First-principles data

We ran r2SCAN on the (11-20) surface of Cs12BaI14 in R-3 and found that its surface energy σ is 0.1 J/m^2.

We ran r²SCAN+rVV10 on MoNb₂O₇ in P1, no. 1 and found that its highest magnetic moment on any atom is 0.37 μ_B, its magnetisation μ_0M is 0.01 T and its magnitude of the spin polarisation P at the Fermi energy is 19 %.

When NiCr₃Ge₄ in R3, no. 146 is calculated with r2SCAN, the enthalpy of formation is 0.0 eV per atom.

We ran PBEsol on ZrSnGe in Cmcm and found that its atomic volume is 22 Å^3/atom.

We ran r²SCAN+U on Mn₃Bi₂O₉ in I23, no. 197 and found that its magnetization M is 0.6 μ_B/atom.

We ran PBEsol+DMFT at 600 K with a fixed double counting on Co₂CaN₂ in P3̄m1, no. 164 (double counting: fixed, bands: pbesol, kelvin: 600) and found that its DMFT magnetic-ion character of the band-edge states (lesser of the two edge values, 0 if there is no gap or a broad band defines it) is 0.00 %.

We ran r2SCAN on Ga₂Ru₃MnZr₆O₂ in Imm2, no. 44 and found that its D_calc is 8.17 g/cm^3, its signed distance to the hull of all other phases (positive above) is 63 meV/atom, its cohesion energy is 6.08 eV per atom and its electronic density of states at the Fermi level N(E_F) is 0.61 per eV per atom.

When the (111) surface of Ba2ZnUO6 in Fm-3m is calculated with r2SCAN, the surface energy σ is 0.8 J/m^2.

When Sn₂GeAs₄ in C2/m, no. 12 is calculated with r²SCAN+rVV10, the magnetization M is 0.0 μ_B/atom.

We ran r2SCAN on GaCu₂Ba₃ in P3̄m1, no. 164 (remark: the magnetic order is undecided) and found that its highest magnetic moment on any atom is 0.03 μ_B, its magnetisation μ_0M is 0.02 T and its magnitude of the spin polarisation P at the Fermi energy is 10 %.

When SrO₂ (strontium peroxide) in I4/mmm, no. 139 (compare: structure) is calculated with BEEF-vdW against the same structure relaxed again, the energy above the lower-energy structure in the trial report (BEEF-vdW) is 35 meV/atom.

When Ca₇B₂ in P31m, no. 157 is calculated with r2SCAN (remark: the magnetic order is undecided), the highest magnetic moment on any atom is 0.04 μ_B, the magnetisation μ_0M is 0.01 T and the magnitude of the spin polarisation P at the Fermi energy is 3 %.

When Co₁₈Lu₁₃H₂₄ in P4/mmm, no. 123 is calculated with r2SCAN (remark: the magnetic order is undecided), the highest magnetic moment on any atom is 1.96 μ_B, the magnetisation μ_0M is 0.62 T, the magnitude of the spin polarisation P at the Fermi energy is 42 % and the energy change from FM to the most stable non-FM ordering is 0.0 meV per magnetic atom.

We ran r²SCAN+U on CoSrO₂F in P2₁, no. 4 and found that its atomic volume is 15 Å^3/atom.

We ran diffusion Monte Carlo on cohesion (with LDA's fixed nodes) on CaSi₂B₂O₈ in P1̄, no. 2 and found that its atomisation energy per atom calculated with diffusion QMC is 6.40 eV per atom.

We ran r²SCAN+rVV10 on CmPS₃ in P1̄, no. 2 and found that its computed electronic band gap is 2.3 eV.

When CrNbP₃ in Pmc2₁, no. 26 is calculated with r²SCAN+rVV10 (remark: the magnetic order is undecided), the magnetization M is 0.0 μ_B/atom.

We ran r²SCAN+rVV10 on Mn₂Zn₄Sr₂As₂Te₅ in I4̄m2, no. 119 and found that its magnetization M is 0.0 μ_B/atom.

We ran r²SCAN+rVV10 on the (10-2) surface of VSBr in P21/m and found that its surface energy σ is 0.3 J/m^2.

When RuZnF₇ in C222₁, no. 20 is calculated with r²SCAN+rVV10, the magnetization M is 0.0 μ_B/atom.

We ran r2SCAN on TiRbTe₂ in R3̄m, no. 166 and found that its modulus of rigidity is 17 GPa and its E-modulus is 44 GPa.

We ran r2SCAN on Co₃Si₅ in P6̄m2, no. 187 and found that its magnetization M is 0.0 μ_B/atom.

When Mo₂YN₅ in C2/c, no. 15 is calculated with r²SCAN+rVV10, the magnetization M is 0.0 μ_B/atom.

When Pd₄Co₁₂N₃ in I4/mmm, no. 139 (double counting: fixed, kelvin: 600) is calculated with r²SCAN+DMFT at 600 K with a fixed double counting, the DMFT magnetic-ion character of the band-edge states (lesser of the two edge values, 0 if there is no gap or a broad band defines it) is 0.00 %.

When Sn₂HgAs₂ in P3̄m1, no. 164 is calculated with r²SCAN+rVV10, the atomic volume is 29 Å^3/atom.

We ran r2SCAN on WMo2N in C2221 and found that its D_calc is 12.30 g/cm^3, its signed distance to the hull of all other phases (positive above) is 121 meV/atom, its cohesion energy is 6.16 eV per atom and its electronic density of states at the Fermi level N(E_F) is 0.59 per eV per atom.

When Ag₂NO₃F in P6̄m2, no. 187 is calculated with r2SCAN, the enthalpy of formation is -0.4 eV per atom.

When Zr2AgB3 in R-3m (compare: mixture) is calculated with LDA against the same mixture relaxed again, the ΔE_LDA vs. competing-phase mixture is 48 meV/atom.

We ran r2SCAN on Cu₃O₄ in P2₁/c, no. 14 and found that its D_calc is 5.96 g/cm^3, its signed distance to the hull of all other phases (positive above) is -4 meV/atom, its cohesion energy is 3.96 eV per atom and its electronic density of states at the Fermi level N(E_F) is 0.35 per eV per atom.

When Ni3NbO6 in Pna21 is calculated with r²SCAN+U, the atomic volume is 11 Å^3/atom.

We ran r2SCAN on Ga₅Si in Cmce, no. 64 (non-spin-polarized) and found that its atomic volume is 19 Å^3/atom.

We ran r2SCAN on Cr₅B₂As in I4/mcm, no. 140 and found that its modulus of rigidity is 121 GPa and its E-modulus is 283 GPa.